{"compound": "monoclinic hafnium oxide", "system": "O vacancy neighboring F incorporated on the O sublattice, 4-fold Hf-coordinated O site (mean distance 2.20 Å) and 3-fold Hf-coordinated O site (mean distance 2.08 Å), total magnetic moment 0 μB for q = +1 and 1 μB for q = 0", "method": "r²SCAN", "remark": "the host also self-traps holes; such energies were too low in their lab check", "vertical photoluminescence energy for hole capture at charge 0 [eV]": 3.36}
{"compound": "beta-silicon nitride", "space_group": "P6_3/m", "system": "interstitial H neighboring B incorporated on the Si sublattice, total magnetic moment 1 μB for q = -1 and 0 μB for q = -2, metastable configuration at q = -2", "method": "DD-r2SCAN", "remark": "one charge is never the lowest (negative U); it has rearranged away from the named sites; the pair isn't bound at some charges; such values missed their lab check", "Eem for electron capture at q = -1 (vertical, if radiative) [eV]": 1.32, "vertical defect-to-conduction-band transition energy, initial charge -2 [eV]": 5.33, "vertical photoluminescence energy for hole capture at charge -2 [eV]": 1.62, "vertical photoionization energy for hole emission from charge state -1 [eV]": 5.63}